The band of the Hf-F stretch of F bonded to Hf and Mo (mixed with the Mo-F stretch of F bonded to Hf and Mo; the 2nd highest in wavenumber of 3 such; one mode per cell) at the reacting site after the step MoF6 → MoF5* + F* on pristine m-HfO2(-111) surface (cell area 1.3 nm²) was studied in PBEsol (remark: not checked against measurements; other bonds also changed, which the equation doesn't show; the product may have lower forms; rough, from few k-points), where its infrared intensity per cell, sum of the two in-plane polarizations equals 29 km/mol. Within HSE06, Cl on O's site in amorphous In-Ga-Zn oxide (In:Ga:Zn = 1:1:2) (mean over sites) (remark: a learned potential made the glass; not checked against measurements; some of its traps are shallow in r2SCAN, and may ionise in a larger cell) is found to have an Ec − ε(+/-) of -0.92 eV.